When the (10-10) facet of TiCrP in No. 189 (thickness t = 22.2 Å) is calculated with PET-OMat-S (machine-learned potential), the surface energy is 2.36 J/m2.

When the (11-20) facet of InGaNAs in No. 156 (thickness t = 7.6 Å) is calculated with PBE+D3(BJ) (remark: doubtful: it includes the strain energy of another functional's geometry), the surface energy is 0.69 J/m2.